When an In4IrSc5(110) slab (P4/mmm) (4.5 Å slab) is calculated with r2SCAN meta-GGA, the electron work function is 3.80 eV.